triclinic La4Y3AlO12 (P-1), biaxial ε∥ = +1.2%, (100) plane; GW (G₀W₀@HSE06) (remark: doubtful: the run may have ended in a false, metastable or unconverged electronic or spin state); calculated energy band gap: 6.64 eV
tetragonal La2Ru3CoIn4 (P-4m2); HSE12s; calculated energy band gap: 0.00 eV